Ba<sub>2</sub>LaVO<sub>6</sub> in No. 225 | r²SCAN | pressure derivative of the band gap 16.8 meV/GPa | computed derivative of the band gap with respect to ln V -2.32 eV | computed rate of change of the minimum vertical gap with the natural logarithm of volume -2.37 eV | bulk modulus −V(∂P/∂V) 138 GPa
Ba<sub>2</sub>Ca(PO<sub>4</sub>)<sub>2</sub> in No. 12 | r²SCAN | pressure derivative of the band gap 40.4 meV/GPa | computed derivative of the band gap with respect to ln V -2.36 eV | computed rate of change of the minimum vertical gap with the natural logarithm of volume -2.12 eV | bulk modulus −V(∂P/∂V) 58.5 GPa
FeGeF4 in C2/c | r²SCAN+U+rVV10 | pressure derivative of the band gap -113 meV/GPa | computed derivative of the band gap with respect to ln V 1.84 eV | computed rate of change of the minimum vertical gap with the natural logarithm of volume 1.85 eV | d ln M/d ln V 0.00 | bulk modulus −V(∂P/∂V) 16.3 GPa
C<sub>4</sub>H<sub>8</sub>Br<sub>2</sub>CdN<sub>8</sub> in No. 14 | r²SCAN+rVV10 | pressure derivative of the band gap 7.8 meV/GPa | computed derivative of the band gap with respect to ln V -0.13 eV | computed rate of change of the minimum vertical gap with the natural logarithm of volume -0.13 eV | bulk modulus −V(∂P/∂V) 17.1 GPa
CaMg<sub>2</sub>(SO<sub>4</sub>)<sub>3</sub> in No. 176 | r²SCAN | pressure derivative of the band gap 144 meV/GPa | computed derivative of the band gap with respect to ln V -4.57 eV | bulk modulus −V(∂P/∂V) 31.6 GPa
BiMnWO<sub>6</sub> in No. 9 | r²SCAN+U | pressure derivative of the band gap -38.1 meV/GPa | computed derivative of the band gap with respect to ln V 2.70 eV | computed rate of change of the minimum vertical gap with the natural logarithm of volume 2.15 eV | d ln M/d ln V 0.08 | bulk modulus −V(∂P/∂V) 70.8 GPa
CaLaCuGaO<sub>5</sub> in No. 8 | r²SCAN | pressure derivative of the band gap 2.8 meV/GPa | computed derivative of the band gap with respect to ln V -0.35 eV | computed rate of change of the minimum vertical gap with the natural logarithm of volume -0.70 eV | d ln M/d ln V 0.31 | bulk modulus −V(∂P/∂V) 128 GPa
Mg<sub>5</sub>Ni<sub>3</sub>O<sub>8</sub> in No. 166 | r²SCAN+U | pressure derivative of the band gap 8.1 meV/GPa | computed derivative of the band gap with respect to ln V -1.49 eV | computed rate of change of the minimum vertical gap with the natural logarithm of volume -1.61 eV | d ln M/d ln V 0.00 | bulk modulus −V(∂P/∂V) 183 GPa
Sr<sub>2</sub>SiO<sub>4</sub> in No. 70 | r²SCAN | pressure derivative of the band gap 51.4 meV/GPa | computed derivative of the band gap with respect to ln V -4.67 eV | computed rate of change of the minimum vertical gap with the natural logarithm of volume -4.87 eV | bulk modulus −V(∂P/∂V) 90.9 GPa
Ca<sub>3</sub>Ti<sub>2</sub>O<sub>7</sub> in No. 63 | r²SCAN | pressure derivative of the band gap 13.3 meV/GPa | computed derivative of the band gap with respect to ln V -2.20 eV | computed rate of change of the minimum vertical gap with the natural logarithm of volume -1.63 eV | bulk modulus −V(∂P/∂V) 165 GPa
CoZr<sub>6</sub>Br<sub>15</sub> in No. 229 | r²SCAN+rVV10 | pressure derivative of the band gap -41.5 meV/GPa | computed derivative of the band gap with respect to ln V 1.38 eV | computed rate of change of the minimum vertical gap with the natural logarithm of volume 1.38 eV | bulk modulus −V(∂P/∂V) 33.3 GPa
CaFeP<sub>4</sub>O<sub>12</sub> in No. 15 | r²SCAN+U | pressure derivative of the band gap 5.5 meV/GPa | computed derivative of the band gap with respect to ln V -0.28 eV | computed rate of change of the minimum vertical gap with the natural logarithm of volume -0.28 eV | d ln M/d ln V 0.00 | bulk modulus −V(∂P/∂V) 51.4 GPa